Computed values

fluorinated α-Al₂O₃ (0001) surface, bridging F density 15.3 nm⁻², following replacement of 2.2 O nm⁻² at 2 F per O, 1.37 nm² supercell; r2SCAN+rVV10 (remark: a rebuilt layer, which a real surface needn't reach; from a provisional projection); ⟨ICOHP⟩ before modification (intact back bonds to F and O, surface Al receiving 1 added F): -4.74 eV; mean ICOHP of the unbroken Al–F and Al–O backbonds after surface modification (surface Al bound to 1 of the added F atoms): -4.95 eV
TiAl3 (space group I4/mmm), Cl trapped at a vacancy of Ti, Cl next to 3 Ti and 9 Al, one Al atom moved from its own site to a site of Ti; r²SCAN; q_Bader(Cl): -1.00 e; volume of the Cl atom's Bader basin: 18.6 Å³
Al₂La (space group Fd3̄m, No. 227), off-center Al on the La site; PBEsol + defect scattering theory (remark: not checked against measurements); Δρ0/c in the dilute limit: 35.2 μΩ cm per at.%
substoichiometric polar Pca2_1 Hf₀.₅Zr₀.₅O₂ with uncompensated oxygen vacancies occupying 1.56% of the O sublattice, (001)-oriented film, ε = 0% (biaxial), one Hf₁₆Zr₁₆O₆₃ special quasirandom structure, monodomain, x1 along the long cell axis, x3 along P referenced to fluorite; r2SCAN+rVV10 (remark: not checked against measurements); piezoelectric stress coefficient e33: -1.69 C/m²; piezoelectric stress coefficient e31: -1.52 C/m²; piezoelectric stress coefficient e32: -1.63 C/m²; piezoelectric stress coefficient e15: -0.22 C/m²; piezoelectric stress coefficient e24: 0.68 C/m²
polar orthorhombic (Pca21) ZrO2 with La on 12.5% of the cation sites and F on 6.25% of the anion sites, stress-free, one quasi-random Zr28La4O60F4 cell, uniform polarization reversal with oxygen crossing the cation planes, through Pbcm; LDA (remark: the same calculation in r2SCAN+rVV10 missed its lab check; real films switch at far lower fields); intrinsic switching field from the maximum slope of the energy path, forward: 15.6 MV/cm; Ec,int from the path's maximum slope, backward direction: 13.5 MV/cm
gaseous Ni(O)H⁻, triplet, anion of: hydridooxonickel; ωB97X-D3(BJ); Hirshfeld charge on Ni: -0.15 e; Hirshfeld charge on O: -0.59 e; Hirshfeld charge on H: -0.26 e; net Hirshfeld spin population at the Ni site: 1.39; net Hirshfeld spin population at the O site: 0.60; net Hirshfeld spin population at the H site: 0.01
cubic Y₂O₃ (space group Ia3̄, No. 206), interstitial Mg (Mgᵢ), ground-state configuration along the migration path; HSE06 (remark: a rival form or path lies close; not checked against measurements); V_rel (q = +2, EF = VBM): 10.6 Å³; relaxation volume in charge state +2 with the Fermi level at the conduction band minimum: 19.8 Å³
amorphous In-Ga-Zn-O (In:Ga:Zn = 2:1:2), Zn atom (neighbours O at 1.93, 1.97, 2.04 and 2.04 Å; nearest metal Zn at 2.97 Å; 3.81 Å from the defect) at an O vacancy (charge +2; the missing O was bonded to 2 Ga and 1 Zn; nearest metals Zn at 2.1 Å, Ga at 2.3 Å, Ga at 2.8 Å, Zn at 3.1 Å and In at 3.1 Å); HSE06 ΔSCF on r2SCAN geometries (remark: not checked against measurements; a learned potential made the glass; without the cell's charged background, about 0.2 eV higher per unit of positive charge); Zn 2p BE shift vs. mean Zn BE of the defect-free film: -0.17 eV
polar orthorhombic (Pca21) ZrO₂ with Mg on 3.12% of the cation sites and compensating vacancies on 1.56% of the O sites, no applied stress, one quasirandom Zr₃₁MgO₆₃ supercell, single-domain homogeneous reversal by way of the T phase (P4_2/nmc); r2SCAN+rVV10; mean anion displacement relative to the cations: 0.538 Å; Z* of an anion averaged over its travel: -1.97 e
2-atom molybdenum cluster on the (0001) surface of ruthenium, lowest-lying isomer found, unreacted with the support; RPBE (remark: the same calculation in r2SCAN+rVV10 missed its lab check); Eb = [n E_adatom/slab − E_cluster/slab − (n − 1) E_slab]/n: -0.09 eV; binding energy of one atom to the rest of the adsorbed cluster, relative to an isolated adatom (positive if bound): -0.18 eV; formation energy per atom with respect to bulk metal: 0.95 eV; energy released per atom on forming the adsorbed cluster from free gas-phase atoms (positive if exothermic): 4.70 eV
aqueous [Hf(C2H5O2)(OH)3(H2O)], distorted octahedral, singlet, ligand bound by 1 alcohol O and 1 alcohol OH, protonated at coordinated alcohol O; ligand, in any protonation state: ethylene glycol; B3LYP-D4/C-PCM with no outer waters; largest harmonic wavenumber: 3853 cm⁻¹
slab model of the tetragonal HfO₂ (101) surface (P42/nmc, free-standing, 5 cation layers), indexed using lattice parameters 3.6, 3.6 and 5.2 Å, applied biaxial strain of -1.5%, nothing adsorbed; one-shot HSE06 on r2SCAN+rVV10 orbitals and geometries (remark: this method missed its lab check; the k-mesh can miss a band edge); depth of the bulk valence band maximum below the average of the two surface vacuum levels: 8.46 eV
clean NiAl(110) surface, Cl atom (in ClSn; bonded to Sn, and to Al of the surface) of reacted SnCl4 (split into Cl3Sn (on Al and Ni) and Cl (on Al and Ni)), adsorbate coverage of 1.08 per nm²; r2SCAN on r2SCAN+rVV10 geometries (remark: other products may be lower); initial-state Bader charge of Cl (no core hole): -0.74 e; Bader atomic charge q(Cl) in the core-hole final state, hole charge counted: -0.10 e; Bader electrons gained by the adsorbate upon core-hole creation (overestimates the charge transfer): 0.56
isolated neutral P–K atom pair, lowest electronic state found, positive when K carries the partial positive charge; scalar-relativistic r2SCAN; dipole moment at R = 0.15 Å: -1.11 D; dipole moment at R = 0.2 Å: -0.99 D; dipole moment at R = 0.25 Å: -0.64 D; dipole moment at R = 0.3 Å: -0.71 D; dipole moment at R = 0.35 Å: 1.16 D; dipole moment at R = 0.4 Å: 0.91 D
amorphous In-Zn-O with In:Zn = 1:2, O atom (bonded to 1 In and 3 Zn; 2.71 Å from the defect) at interstitial H (charge -1; as a hydroxyl; nearest metals Zn at 2.5 Å, Zn at 2.5 Å, In at 2.5 Å, Zn at 2.6 Å and Zn at 2.8 Å); HSE06 on r2SCAN geometries (remark: such values missed their lab check; a learned potential made the glass; metals trap two of the electrons, and in HSE06 such forms are almost never as stable as charge +1); oxygen-17 quadrupolar coupling C_Q: -2.04 MHz
gas-phase reaction Nb(iPr)F4 → NbF4 + iPr; r2SCAN-D4//PBE0-D3(BJ) (remark: not checked against measurements); bond-breaking enthalpy at 298 K: 204.0 kJ/mol